formula; case; functional; remark; result
the aqueous cleavage of the Si-C bond of SiF3-CH2SiH3 (a cluster model of SiC or SiCO) by NH2O⁻; 3 further explicit waters, etchant at 1 mol/L, associative path; PBE0-D3(BJ)/SMD//B3LYP-D4; this method missed its lab check; "overall free-energy barrier ΔG‡ (25 °C, largest climb from the reactants or any earlier minimum, even an off-pathway one) 136.1 kJ/mol; log10 of the pseudo-first-order Eyring rate constant per bond in s⁻¹ at 25 °C and 1 mol/L etchant -11.0"
HF-induced cleavage of the Sn-O bond in the Sn(OH)3-OIn(OH)2(H2O) cluster model of an In, Ga, Zn or Sn oxide (e.g. IGZO or ITO), in aqueous solution; 3 further explicit waters, etchant at 1 mol/L, a path on which the metal first binds the new group; r2SCAN-D4/SMD//B3LYP-D4; "this method missed its lab check; the metal has fewer neighbors than in many solids, so may react far more easily than its film; the metal may hold too few waters; ωB97M-V's barriers on metals are below measured ones; forms with a further bridge, which can be much lower, were left out"; Gibbs free energy of activation ΔG‡ at 25 °C for the greatest climb from the reactants or any previously reached minimum 53.1 kJ/mol
Si–Ge oxidation by HO2⁻(aq) in SiGe modeled as the SiF3-Ge(SiH3)3 cluster; 3 further explicit waters, etchant at 1 mol/L, an alternative to the lowest path found, multistep oxidation; ωB97M-V/C-PCM//B3LYP-D4; "this method missed its lab check; ωB97M-V's barriers for Ge and SiGe are far above those from measured etch rates"; Gibbs free energy of activation ΔG‡ at 25 °C for the greatest climb from the reactants or any previously reached minimum 38.9 kJ/mol
wet-etch step in which aqueous F⁻ breaks the Mo-O bond of the MoO3 cluster model MoO2(OH)-OMoO2OH; no further explicit waters, etchant at 1 mol/L, a path on which the metal first binds the new group; PBE0-D3(BJ)/SMD//B3LYP-D4; "this method missed its lab check; the vibrations don't confirm a saddle; the metal has fewer neighbors than in many solids, so may react far more easily than its film; the metal may hold too few waters; with so few waters the barrier may be far off; ωB97M-V's barriers on metals are below measured ones; forms with a further bridge, which can be much lower, were left out"; "Gibbs free energy of activation ΔG‡ at 25 °C for the greatest climb from the reactants or any previously reached minimum 19.2 kJ/mol; log10 of the pseudo-first-order Eyring rate constant per bond in s⁻¹ at 25 °C and 1 mol/L etchant 9.4"
the aqueous cleavage of the Si-O bond of SiF3-OSi(OH)3 (a cluster model of SiO2) by F⁻; 6 further explicit waters, etchant at 1 mol/L, associative path; LC-ωPBE-D3(BJ)/SMD//B3LYP-D4; this method missed its lab check; "Gibbs free energy of activation ΔG‡ at 25 °C for the greatest climb from the reactants or any previously reached minimum 30.7 kJ/mol; log10 of the pseudo-first-order Eyring rate constant per bond in s⁻¹ at 25 °C and 1 mol/L etchant 7.4"
H3PO4 attack on cluster-modeled low-k organosilicate (Si(CH3)F2-OSiH3) in water with Si-O bond rupture; 3 further explicit waters, etchant at 1 mol/L, associative path; ωB97M-V/C-PCM//B3LYP-D4; this method missed its lab check; "Gibbs free energy of activation ΔG‡ at 25 °C for the greatest climb from the reactants or any previously reached minimum 71.2 kJ/mol; log10 of the pseudo-first-order Eyring rate constant per bond in s⁻¹ at 25 °C and 1 mol/L etchant 0.3"
aqueous oxidation of the Si-Si bond of SiF3-SiH2CH3 (a cluster model of carbon-doped silicon) by HO2⁻; 3 further explicit waters, etchant at 1 mol/L, an alternative to the lowest path found, multistep oxidation; r2SCAN-D4/SMD//B3LYP-D4; "this method missed its lab check; rough, as a constrained structure stands in for a saddle"; Gibbs free energy of activation ΔG‡ at 25 °C for the greatest climb from the reactants or any previously reached minimum 57.6 kJ/mol
TiF3-NHTi(OH)3 + HF2⁻ reaction in water (Ti–N cleavage, cluster model of an oxidized Ti nitride surface); 3 further explicit waters, etchant at 1 mol/L, a path on which the metal first binds the new group; ωB97M-V/C-PCM//B3LYP-D4; "this method missed its lab check; the metal has fewer neighbors than in many solids, so may react far more easily than its film; the metal may hold too few waters; ωB97M-V's barriers on metals are below measured ones; forms with a further bridge, which can be much lower, were left out"; "Gibbs free energy of activation ΔG‡ at 25 °C for the greatest climb from the reactants or any previously reached minimum 49.2 kJ/mol; log10 of the pseudo-first-order Eyring rate constant per bond in s⁻¹ at 25 °C and 1 mol/L etchant 4.2"
wet hydrolysis step breaking the Si–C bond of Si(OH)3–C6H5, a low-k film cluster model with or without prior plasma exposure; 3 further explicit waters, in pure water, an alternative to the lowest path found, direct path with no adduct; r2SCAN-D4/SMD//B3LYP-D4; this method missed its lab check; Gibbs free energy of activation ΔG‡ at 25 °C for the greatest climb from the reactants or any previously reached minimum 134.6 kJ/mol
OH⁻-mediated Si–Si scission of SiF3-Si(GeH3)3 (a cluster representing SiGe) in aqueous medium; 3 further explicit waters, etchant at 1 mol/L, associative path; ωB97M-V/SMD//B3LYP-D4; this method missed its lab check; "Gibbs free energy of activation ΔG‡ at 25 °C for the greatest climb from the reactants or any previously reached minimum 49.0 kJ/mol; log10 of the pseudo-first-order Eyring rate constant per bond in s⁻¹ at 25 °C and 1 mol/L etchant 4.2"
aqueous cleavage of the Si-C bond of Si(OH)3-CF3 (a cluster model of a low-k film, as made or after a plasma) by F⁻; 3 further explicit waters, etchant at 1 mol/L, associative path; ωB97M-V/C-PCM//B3LYP-D4; this method missed its lab check; "Gibbs free energy of activation ΔG‡ at 25 °C for the greatest climb from the reactants or any previously reached minimum 61.4 kJ/mol; log10 of the pseudo-first-order Eyring rate constant per bond in s⁻¹ at 25 °C and 1 mol/L etchant 2.0"
attack of H3PO4(aq) that breaks the Si–N bond of Si(OH)3-NH2 (a cluster representing silicon nitride); 6 further explicit waters, etchant at 1 mol/L, associative path; PBE0-D3(BJ)/SMD//B3LYP-D4; "this method missed its lab check; ωB97M-V's Si-N barriers are far below those from measured etch rates"; "Gibbs free energy of activation ΔG‡ at 25 °C for the greatest climb from the reactants or any previously reached minimum 28.6 kJ/mol; log10 of the pseudo-first-order Eyring rate constant per bond in s⁻¹ at 25 °C and 1 mol/L etchant 7.8"
the aqueous oxidation of the Ga-As bond of Ga(OH)2(H2O)-AsH2 (a cluster model of GaAs) by H2O2; 6 further explicit waters, etchant at 1 mol/L, multistep oxidation; r2SCAN-D4/SMD//B3LYP-D4; "this method missed its lab check; the metal has fewer neighbors than in many solids, so may react far more easily than its film; the metal may hold too few waters; ωB97M-V's barriers on metals are below measured ones"; "Gibbs free energy of activation ΔG‡ at 25 °C for the greatest climb from the reactants or any previously reached minimum 54.7 kJ/mol; log10 of the pseudo-first-order Eyring rate constant per bond in s⁻¹ at 25 °C and 1 mol/L etchant 3.2"
Si-Si bond-breaking attack of HF2⁻(aq) on the Si(SiH3)(OH)2-SiH3 cluster model of silicon; 1 further explicit water, etchant at 1 mol/L, associative path; r2SCAN-D4/SMD//B3LYP-D4; "this method missed its lab check; with so few waters the barrier may be far off"; "Gibbs free energy of activation ΔG‡ at 25 °C for the greatest climb from the reactants or any previously reached minimum 54.8 kJ/mol; log10 of the pseudo-first-order Eyring rate constant per bond in s⁻¹ at 25 °C and 1 mol/L etchant 3.2"
aqueous oxidation of a corner Si(OH)-Si linkage in an H-terminated 10-atom Si cluster that represents the (111) surface, by the ClO⁻ ion; 3 further explicit waters, etchant at 1 mol/L, one-step oxidation; ωB97M-V/C-PCM//B3LYP-D4; "this method missed its lab check; only the oxidant's O transfer was searched, and its Cl transfer may be much faster"; "Gibbs free energy of activation ΔG‡ at 25 °C for the greatest climb from the reactants or any previously reached minimum 35.9 kJ/mol; log10 of the pseudo-first-order Eyring rate constant per bond in s⁻¹ at 25 °C and 1 mol/L etchant 6.5"
aqueous Si-N bond scission in Si(OSiH3)(NH2)2-NHSiH3, a silicon oxynitride cluster, by HF in the presence of HCl; 3 further explicit waters, etchant at 1 mol/L, its parts already together, an alternative to the lowest path found, associative path; ωB97M-V/SMD//B3LYP-D4; "this method missed its lab check; ωB97M-V's Si-N barriers are far below those from measured etch rates"; Gibbs free energy of activation ΔG‡ at 25 °C for the greatest climb from the reactants or any previously reached minimum 33.3 kJ/mol
aqueous-phase Sn–O bond cleavage of Sn(OH)3–OIn(OH)2(H2O) by the OH⁻ anion (IGZO/ITO-type cluster model of an oxide of In, Ga, Zn or Sn); 3 further explicit waters, etchant at 1 mol/L, hydrolysis; r2SCAN-D4/SMD//B3LYP-D4; "this method missed its lab check; the metal has fewer neighbors than in many solids, so may react far more easily than its film; the metal may hold too few waters; ωB97M-V's barriers on metals are below measured ones; forms with a further bridge, which can be much lower, were left out"; "Gibbs free energy of activation ΔG‡ at 25 °C for the greatest climb from the reactants or any previously reached minimum 47.9 kJ/mol; log10 of the pseudo-first-order Eyring rate constant per bond in s⁻¹ at 25 °C and 1 mol/L etchant 4.4"
aqueous oxidation of the Si-Si bond of Si(OH)3-SiH2BH3⁻ (a cluster model of boron-doped silicon) by HO2⁻; 3 further explicit waters, etchant at 1 mol/L, multistep oxidation; PBE0-D3(BJ)/SMD//B3LYP-D4; "this method missed its lab check; continuum solvation is poor at so high a charge"; "Gibbs free energy of activation ΔG‡ at 25 °C for the greatest climb from the reactants or any previously reached minimum 61.3 kJ/mol; log10 of the pseudo-first-order Eyring rate constant per bond in s⁻¹ at 25 °C and 1 mol/L etchant 2.1"
Ge–O bond cleavage in Ge(OH)F2-OSiH3 (a cluster model of SiGe oxide) by aqueous HF2⁻; 3 further explicit waters, etchant at 1 mol/L, an alternative to the lowest path found, associative path; LC-ωPBE-D3(BJ)/SMD//B3LYP-D4; "this method missed its lab check; rough, as a constrained structure stands in for a saddle"; Gibbs free energy of activation ΔG‡ at 25 °C for the greatest climb from the reactants or any previously reached minimum 40.8 kJ/mol
aqueous cleavage of the Si-Si bond of SiF3-SiH2CH3 (a cluster model of carbon-doped silicon) by water; 3 further explicit waters, in pure water, an alternative to the lowest path found, associative path; DLPNO-CCSD(T)/CBS//B3LYP-D4 plus ωB97M-V/SMD solvation; "this method missed its lab check; a structure keeps a stray imaginary mode"; Gibbs free energy of activation ΔG‡ at 25 °C for the greatest climb from the reactants or any previously reached minimum 151.7 kJ/mol
Si etch reaction in which HF(aq) and H3O⁺(aq) cleave the Si-Si bond of the model cluster SiH(OH)2-SiH3; 3 further explicit waters, etchant at 1 mol/L, its parts already together, an alternative to the lowest path found, associative path; ωB97M-V/SMD//B3LYP-D4; this method missed its lab check; Gibbs free energy of activation ΔG‡ at 25 °C for the greatest climb from the reactants or any previously reached minimum 98.5 kJ/mol
Ge–Ge bond-breaking reaction between water and GeH(GeH3)(OH)-GeH3 (a cluster representing germanium) under aqueous conditions with H3PO4 as the assisting species; 3 further explicit waters, etchant at 1 mol/L, an alternative to the lowest path found, direct path with no adduct; r2SCAN-D4/SMD//B3LYP-D4; "this method missed its lab check; the vibrations don't confirm a saddle; ωB97M-V's barriers for Ge and SiGe are far above those from measured etch rates"; Gibbs free energy of activation ΔG‡ at 25 °C for the greatest climb from the reactants or any previously reached minimum 144.1 kJ/mol
In–O bond cleavage in InF2(H2O)-OIn(OH)2(H2O) (a cluster model of In2O3) by HF2⁻ in aqueous solution; 3 further explicit waters, etchant at 1 mol/L, a path on which the metal first binds the new group; PBE0-D3(BJ)/SMD//B3LYP-D4; "this method missed its lab check; the metal has fewer neighbors than in many solids, so may react far more easily than its film; the metal may hold too few waters; ωB97M-V's barriers on metals are below measured ones; forms with a further bridge, which can be much lower, were left out"; "Gibbs free energy of activation ΔG‡ at 25 °C for the greatest climb from the reactants or any previously reached minimum 49.6 kJ/mol; log10 of the pseudo-first-order Eyring rate constant per bond in s⁻¹ at 25 °C and 1 mol/L etchant 4.1"
attack of H3PO4 on Sn(OH)3-OSn(OH)2CH3 (a cluster representing a tin-oxo resist) that breaks the Sn–O bond in water; 3 further explicit waters, etchant at 1 mol/L, an alternative to the lowest path found, a path on which the metal first binds the new group; ωB97M-V/SMD//B3LYP-D4; "this method missed its lab check; rough, as a constrained structure stands in for a saddle; the metal has fewer neighbors than in many solids, so may react far more easily than its film; the metal may hold too few waters; ωB97M-V's barriers on metals are below measured ones; forms with a further bridge, which can be much lower, were left out"; Gibbs free energy of activation ΔG‡ at 25 °C for the greatest climb from the reactants or any previously reached minimum 44.1 kJ/mol
the aqueous cleavage of the Al-O bond of Al(OH)2(H2O)-OAl(OH)2(H2O) (a cluster model of Al2O3) by H2O2 (keeping its O-O bond); 3 further explicit waters, etchant at 1 mol/L, a path on which the metal first binds the new group; ωB97M-V/SMD//B3LYP-D4; "this method missed its lab check; the metal has fewer neighbors than in many solids, so may react far more easily than its film; the metal may hold too few waters; ωB97M-V's barriers on metals are below measured ones; forms with a further bridge, which can be much lower, were left out"; "Gibbs free energy of activation ΔG‡ at 25 °C for the greatest climb from the reactants or any previously reached minimum 50.8 kJ/mol; log10 of the pseudo-first-order Eyring rate constant per bond in s⁻¹ at 25 °C and 1 mol/L etchant 3.9"
the aqueous cleavage of the Si-N bond of Si(NH2)F2-NHSiH3 (a cluster model of silicon nitride) by HO2⁻ (keeping its O-O bond); 3 further explicit waters, etchant at 1 mol/L, an alternative to the lowest path found, associative path; DLPNO-CCSD(T)/CBS//B3LYP-D4 plus ωB97M-V/SMD solvation; "this method missed its lab check; ωB97M-V's Si-N barriers are far below those from measured etch rates"; Gibbs free energy of activation ΔG‡ at 25 °C for the greatest climb from the reactants or any previously reached minimum 48.7 kJ/mol
breaking of the Si-H bond of SiF3-H by HF2⁻ ions accompanied by NH4⁺ in aqueous solution; 3 further explicit waters, etchant at 1 mol/L, its parts already together, associative path; ωB97M-V/C-PCM//B3LYP-D4; "this method missed its lab check; rough, as its top isn't a saddle"; "Gibbs free energy of activation ΔG‡ at 25 °C for the greatest climb from the reactants or any previously reached minimum 36.6 kJ/mol; per-bond log10 TST rate (rate in s⁻¹) for 1 M preassociated etchant at T = 25 °C 6.4"
Si–O bond cleavage in Si(OSiH3)(OH)F-OSiH3 (a cluster model of SiO2) by H2F3⁻ in aqueous solution; 3 further explicit waters, etchant at 1 mol/L, associative path; PBE0-D3(BJ)/SMD//B3LYP-D4; this method missed its lab check; "Gibbs free energy of activation ΔG‡ at 25 °C for the greatest climb from the reactants or any previously reached minimum 44.9 kJ/mol; log10 of the pseudo-first-order Eyring rate constant per bond in s⁻¹ at 25 °C and 1 mol/L etchant 4.9"
SiH2(GeH3)-GeH3 + Br2 reaction in water (Si–Ge bond oxidation, cluster model of SiGe); 3 further explicit waters, etchant at 1 mol/L, one-step oxidation; ωB97M-V/C-PCM//B3LYP-D4; "this method missed its lab check; ωB97M-V's barriers for Ge and SiGe are far above those from measured etch rates"; "Gibbs free energy of activation ΔG‡ at 25 °C for the greatest climb from the reactants or any previously reached minimum 123.2 kJ/mol; log10 of the pseudo-first-order Eyring rate constant per bond in s⁻¹ at 25 °C and 1 mol/L etchant -8.8"
N(CH3)4⁺-assisted Ge–Si cleavage by aqueous OH⁻ in the GeH(OH)2-SiH3 model of SiGe; 3 further explicit waters, etchant at 1 mol/L, its parts already together, associative path; LC-ωPBE-D3(BJ)/SMD//B3LYP-D4; "this method missed its lab check; ωB97M-V's barriers for Ge and SiGe are far above those from measured etch rates"; "Gibbs free energy of activation ΔG‡ at 25 °C for the greatest climb from the reactants or any previously reached minimum 87.9 kJ/mol; per-bond log10 TST rate (rate in s⁻¹) for 1 M preassociated etchant at T = 25 °C -2.6"
aqueous cleavage of the Si-O bond of Si(OH)3-OH by water (helped by acetic acid); 3 further explicit waters, etchant at 1 mol/L, an alternative to the lowest path found, associative path; LC-ωPBE-D3(BJ)/SMD//B3LYP-D4; this method missed its lab check; Gibbs free energy of activation ΔG‡ at 25 °C for the greatest climb from the reactants or any previously reached minimum 76.5 kJ/mol
the aqueous cleavage of the Si-N bond of Si(OSi(OH)3)(OH)2-NHSiH3 (a cluster model of nitride with silica on it) by H3PO4 with H3O⁺; 3 further explicit waters, etchant at 1 mol/L, its parts already together, associative path; r2SCAN-D4/SMD//B3LYP-D4; "this method missed its lab check; ωB97M-V's Si-N barriers are far below those from measured etch rates"; "Gibbs free energy of activation ΔG‡ at 25 °C for the greatest climb from the reactants or any previously reached minimum 19.2 kJ/mol; per-bond log10 TST rate (rate in s⁻¹) for 1 M preassociated etchant at T = 25 °C 9.4"